[optB88-vdW//rev-vdW-DF2] hydrogen loss from adsorbed N2H4 (N2H4* → NH2NH* + H*) on the Ir(211) slab carrying 1.6 preadsorbed C5H4Me groups per nm², supercell area of 1.82 nm² (remark: not checked against measurements): ΔE_rxn (species adsorbed separately) = -0.66 eV
[r2SCAN+rVV10//rev-vdW-DF2] Rh(CH2CHCH2)3* + H* → Rh(CH2CHCH2)2* + CH3CHCH2* on Rh(111) (remark: this method puts whole depositions too far uphill; the slab's lower magnetic state isn't used): ΔE_rxn (species adsorbed separately) = -1.71 eV